Simulation summary

formula  space group  theory  result
Ba3SnS5  P4/ncc  the study of doping limits (r²SCAN, against HSE06's band edges)  p-type doping limit relative to the valence band maximum 0.81 eV; n-type pinning energy below the CBM 1.07 eV; higher of the two doping limits, each measured into the gap from its band edge 1.07 eV
As1 Na3 Se3  P2$_1$3, no. 198  the study of doping limits (r²SCAN+rVV10, against HSE06's band edges)  p-type doping limit relative to the valence band maximum 0.11 eV; n-type pinning energy below the CBM 0.81 eV; doping limit (lesser of n-type and p-type) 0.11 eV
LiAlSi2As4  Pc  the study of doping limits (r²SCAN, against HSE06's band edges)  p-type doping limit relative to the valence band maximum 0.42 eV; n-type pinning energy below the CBM 0.59 eV; doping limit (lesser of n-type and p-type) 0.42 eV
ordered Ge$_{0.25}$Si$_{0.75}$  R$\bar{3}$m, no. 166  the study of doping limits (r²SCAN, against HSE06's band edges)  p-type doping limit relative to the valence band maximum -1.53 eV; n-type pinning energy below the CBM -1.20 eV
Ge1 H2 Si4  P$\bar{3}$m1, no. 164  the study of doping limits (r²SCAN+rVV10, against HSE06's band edges)  p-type doping limit relative to the valence band maximum -1.05 eV; n-type pinning energy below the CBM -0.28 eV
Cs1 Nd1 Te2  R$\bar{3}$m, no. 166  the study of doping limits (r²SCAN, against HSE06's band edges)  p-type doping limit relative to the valence band maximum -0.43 eV; n-type pinning energy below the CBM -0.89 eV
Sm4CdZnPd2O12  P-1  the study of doping limits (r²SCAN, against HSE06's band edges)  p-type doping limit relative to the valence band maximum 1.44 eV; n-type pinning energy below the CBM 0.69 eV; doping limit (lesser of n-type and p-type) 0.69 eV
O8 Pt1 Zn6  Fm$\bar{3}$m, no. 225  the study of doping limits (r²SCAN, against HSE06's band edges)  p-type doping limit relative to the valence band maximum 0.85 eV; n-type pinning energy below the CBM 0.91 eV; doping limit (lesser of n-type and p-type) 0.85 eV
Ga7 Li3 N8  Pmc2$_1$, no. 26  the study of doping limits (r²SCAN, against HSE06's band edges)  p-type doping limit relative to the valence band maximum 1.05 eV; n-type pinning energy below the CBM 0.15 eV; doping limit (lesser of n-type and p-type) 0.15 eV
Na8Mg9Al6SiP16  P1  the study of doping limits (r²SCAN, against HSE06's band edges)  p-type doping limit relative to the valence band maximum 0.82 eV; n-type pinning energy below the CBM 0.94 eV; doping limit (lesser of n-type and p-type) 0.82 eV
CdIn2As2Te  P3m1  the study of doping limits (r²SCAN+rVV10, against HSE06's band edges)  p-type doping limit relative to the valence band maximum 0.13 eV; n-type pinning energy below the CBM -0.70 eV
Sn3GeO8  Cmmm  the study of doping limits (r²SCAN, against HSE06's band edges)  p-type doping limit relative to the valence band maximum 0.83 eV; n-type pinning energy below the CBM -2.12 eV
Cu1 Lu1 O2  R$\bar{3}$m, no. 166  the study of doping limits (r²SCAN, against HSE06's band edges)  p-type doping limit relative to the valence band maximum -0.19 eV
F1 H1 Na2 O12 Sb2 Te2  Imm2, no. 44  the study of doping limits (r²SCAN, against HSE06's band edges)  p-type doping limit relative to the valence band maximum 2.13 eV
Cd4 O1 Te3  I$\bar{4}$2m, no. 121  the study of doping limits (r²SCAN+rVV10, against HSE06's band edges)  p-type doping limit relative to the valence band maximum 0.04 eV; n-type pinning energy below the CBM -1.14 eV
Rb2O2  Immm  the study of doping limits (r²SCAN, against HSE06's band edges)  p-type doping limit relative to the valence band maximum -0.56 eV; n-type pinning energy below the CBM 1.04 eV
Lu2O2Te  Pnma  the study of doping limits (r²SCAN, against HSE06's band edges)  p-type doping limit relative to the valence band maximum -0.77 eV; n-type pinning energy below the CBM -0.39 eV
Be1 C1 Mg1  P6$_3$/mmc, no. 194  the study of doping limits (r²SCAN, against HSE06's band edges)  p-type doping limit relative to the valence band maximum -0.46 eV; n-type pinning energy below the CBM -0.10 eV
In4Ga2O9  Cmcm  the study of doping limits (r²SCAN, against HSE06's band edges)  p-type doping limit relative to the valence band maximum 1.53 eV; n-type pinning energy below the CBM -1.85 eV
Ge1 La3 Na1 S3  I4$_1$32, no. 214  the study of doping limits (r²SCAN, against HSE06's band edges)  p-type doping limit relative to the valence band maximum 0.46 eV; n-type pinning energy below the CBM -0.83 eV